Calculated properties

Gd10NiSb5 (I422) by PBE+U -> maximum local spin moment 7.230 μB